First-principles data

delafossite CuFeO2 [R-3m]; a search for hops corrected in HSE06 (with a learned potential, which alone relaxed some or all structures) (remark: here with no correction for the supercell's size); activation energy for oxygen migration by the vacancy mechanism along the most favourable path, calculated with HSE06 0.60 eV
WNi3 [Pmmn], (100) surface, no spin; r2SCAN+rVV10; WF 5.28 eV
orthorhombic CsGdSiS4 [P212121, orthorhombic]; r2SCAN+U, at the ground state's structure; Ce(III) 5d level depth below EC (est.) 0.30 eV
tetragonal Sc4In2N [I4/mmm, tetragonal]; r2SCAN+rVV10; elongation of the equilibrium morphology 1; flatness of the equilibrium crystal shape 1.792; Wulff area fraction of the main facet family 45 %; weighted surface energy γ̄ (Wulff shape) 1.23 J m-2; formation energy of a 5-nanometer particle -0.735 eV per atom; sphericity Ψ of the equilibrium particle shape 0.87
tetragonal TlYTe4 [P4/nbm, tetragonal]; r2SCAN meta-GGA; ΔEf -0.82 eV per atom
orthorhombic Sr2NiRh [Amm2, orthorhombic]; r2SCAN meta-GGA; ΔEf -0.14 eV per atom
tetragonal CeCo2Si2 [I4/mmm, tetragonal]; r2SCAN meta-GGA; spin polarization of the current (negative for minority spin) 76 %; smallest principal value of the plasma frequency tensor 3.28 eV; largest principal plasma frequency 3.64 eV; ρ0λ 14.0 10⁻¹⁶ Ω m²; ρλ figure of merit along the optimum axis 12.3 10⁻¹⁶ Ω m²; resistivity–mean free path product along the least favorable axis 15.1 10⁻¹⁶ Ω m²
Ba(IO3)2·H2O [C2/c]; r2SCAN+rVV10; calculated density 4.82 g/cm^3; decomposition energy ΔEd (compound minus competing phases) -6 meV per atom; cohesive energy Ec 3.65 eV per atom; vs measured: density = 4.66 g/cm³ (monoclinic)
Ca7Ag16InTe16 [P-3m1]; HSEsol; computed VBM–CBM gap 0.00 eV
orthorhombic Si2Se [Cmcm, orthorhombic], Zn_{i}; the study of a defect (r2SCAN+rVV10, against HSE06's band edges); formation energy of the defect with the Fermi level at mid-gap, under growth conditions that favour it 2.12 eV; midgap interstitial formation energy E_form relative to the elemental phase 1.22 eV
Ti2CN [P4/mmm], dilute Pd solute; r2SCAN meta-GGA; palladium heat of solution 3.53 eV; ΔH_sol(Pd) at saturation 4.04 eV; change in supercell volume due to one Pd atom 14.7 Å³
Zr4BN3 [Pm-3m], (100) surface; r2SCAN meta-GGA; r2SCAN E_ads(H2, molecular) -0.19 eV
triclinic TiNbSbO6 [P1, triclinic]; r2SCAN meta-GGA; B0 80 GPa
orthorhombic ZrP2(001) surface [Pnma, orthorhombic]; r2SCAN+rVV10; E_surf 1.62 J m-2
tetragonal Cr5Si3(211) surface [I4/mcm, tetragonal]; r2SCAN meta-GGA; WF 4.58 eV
triclinic CuTiF6(10-1) surface [P-1, triclinic]; r2SCAN+rVV10; E_surf 0.37 J m-2
orthorhombic TaFeSi2(015) surface [Immm, orthorhombic]; r2SCAN meta-GGA; E_surf 2.31 J m-2
beta-Ca2SiO4 [P21/c]; r2SCAN+U ΔSCF, scaled to measurement; lowest Eu²⁺ 4f–5d absorption energy 2.58 eV; Eu²⁺ 5d–4f emission energy 1.66 eV
La18Ni12O41 [Cm], interstitial Li; r2SCAN+U; partial atomic volume of a single added Li atom 16.0 Å³; Δμ_tot of the cell upon incorporation of a single Li atom 0.00 Bohr magnetons
tetragonal CuIn2AsS2 [I-4m2, tetragonal]; HSE06 hybrid DFT; average volume per atom 23.8 A^3/atom
Zn15PdO12S4 [P1]; r2SCAN meta-GGA (remark: the magnetic order is undecided); net spin moment 0.06 μ_B/atom
beta-cristobalite SiO2 [I-42d, tetragonal]; HSE06 hybrid DFT; net spin moment 0.00 μ_B/atom
Ti4AlC3 [P63/mmc], neutral Al vacancy; r2SCAN meta-GGA; vacancy-induced change in total magnetic moment 0.00 Bohr magnetons
Bi6Cr2O15 [Ccc2]; r2SCAN+rVV10; modulus of rigidity (G) 19 GPa; Young's modulus 50 GPa
cubic Nb3Sb [Pm-3n, cubic]; DFT (PBEsol); mean E_vac for a set of vacancies 2.73 eV
orthorhombic Sc2Co2Al [Immm, orthorhombic]; r2SCAN meta-GGA; highest magnetic moment on any atom 0.83 Bohr magnetons; saturation magnetization 0.00 T; spin polarization ratio at the Fermi energy (absolute value) 0.00 %; energetic preference for ferromagnetism over the lowest-lying alternative ordering -7 meV per magnetic atom
Mn2GaC MAX phase [P63/mmc, hexagonal]; r2SCAN meta-GGA; net spin moment 0.00 μ_B/atom
orthorhombic Mg2Pt5Si3 [Cmc21, orthorhombic]; r2SCAN+rVV10; B0 170 GPa
monoclinic HfZr2O [C2/c, monoclinic]; DFT-LDA; calculated density 9.34 g/cm^3; decomposition energy ΔEd (compound minus competing phases) 6 meV per atom; DOS at the Fermi level 0.36 per eV per atom
triclinic ordered TiGe0.125Si0.875 [P-1, triclinic]; r2SCAN meta-GGA; average volume per atom 14.9 A^3/atom
monoclinic Dy5SiS5(10-1) surface [Cm, monoclinic]; r2SCAN meta-GGA (remark: on the second side of (10−1), with the saddle 0.13 eV below the gas); r²SCAN barrier height Eb for dissociative chemisorption of gaseous NH3 0.00 eV
monoclinic Ni3Pt7(11-2) surface [C2/m, monoclinic]; r2SCAN meta-GGA; r2SCAN E_ads(H2O, molecular) -0.67 eV